DFT results

We ran LDA on W2NbMo [No. 2] and found that its density of electronic states g(E) within roughly 0.4 eV on either side of the Fermi level is 0.466 states/eV per atom. When PoGa2Te4 [No. 87] is calculated with r2SCAN (remark: without LO-TO splitting), the maximum zone-center phonon frequency (no LO-TO splitting) is 233 cm⁻¹. When Ga3B2As4Sb [No. 44] is calculated with PBEsol, the bulk modulus K is 84 GPa. We ran r2SCAN on β-divanadium nitride and found that its volume per atom is 10.3 Å³ per atom. In the lab, unstrained In (I4/mmm) shows an electron–phonon coupling constant of 0.8. We ran PBEsol on body-centered tetragonal indium (biaxial ε∥ = +1.5%, (100) plane) and found that its electron-phonon interaction constant lambda is 0.962 and its electronic mean free path at T = 300 K is 8.918 nm. We ran HSEsol+SOC on BaAsF [No. 63] (remark: without LO-TO splitting) and found that its maximum zone-center phonon frequency (no LO-TO splitting) is 252 cm⁻¹. When ordered Ta0.5Nb0.5Rh2Al3 [No. 139] is calculated with PET-OMat-S (machine-learned potential), the ΔHf is -0.80 eV per atom. When AcSBr [No. 129] is calculated with r2SCAN, the hole effective mass (harmonic mean over directions) is 0.925 m_0. When Mo2Ru4AgAl [No. 166] is calculated with HSE06, the volume per atom is 14.2 Å³ per atom. When Ru6GeSi2 [No. 174] is calculated with vdW-DF-C09, the ΔHf is -0.15 eV per atom. We ran r2SCAN on NaGeO6I [No. 149] (biaxial ε∥ = -1%, (0001) plane) and found that its strain energy Es is 2.690 meV atom⁻¹ and its mean in-plane stress (negative in compression) is -3.495 GPa. We ran PBEsol+DMFT on BeAg2TiSe4 [No. 121] and found that its maximum long-time d-shell magnetic moment in the paramagnetic phase is 0.032 μ_B and its largest instantaneous d-shell moment m_inst is 1.484 μ_B. We ran MACE-MPA-0 (machine-learned potential) on PdInSb [No. 129] and found that its arithmetic mean of the Voigt and Reuss shear moduli is 17.87 GPa, its Hill-averaged Young's modulus is 49.26 GPa, its c11 is 86.67 GPa, its c12 is 66.06 GPa, its c13 is 51.41 GPa and its c33 is 95.53 GPa. We ran PBEsol on V3Mo [No. 225] and found that its electron-phonon interaction constant lambda is 0.851 and its electronic mean free path at T = 300 K is 3.375 nm. When ordered LaCr2Si1.5Ge0.5C [No. 107] is calculated with PBEsol, the calculated electronic band gap is 0.00 eV. We ran HSE06 on Y3CuGa2Al3 [No. 189] and found that its density of electronic states g(E) within roughly 0.2 eV on either side of the Fermi level is 0.339 states/eV per atom.